We ran DFT (PBEsol) on a sheet of IrRuCl6 (+2% uniaxial strain along a shortest lattice vector) and found that its mean distance to the nearest neighbour is 2.335 Å, its height between the outermost atoms is 2.609 Å, its shortest distance from Ir to its first shell of neighbours is 2.334 Å, its longest distance from Ir to its first shell of neighbours is 2.337 Å and its transverse strain in the plane is -0.841 %.
We ran r2SCAN meta-GGA on AgCd2CCl [P4/mmm] (applied [100]–[001] shear of +1.5%) and found that its mean distance to the nearest neighbour is 2.430 Å, its shortest distance from Ag to its first shell of neighbours is 2.218 Å and its longest distance from Ag to its first shell of neighbours is 2.218 Å.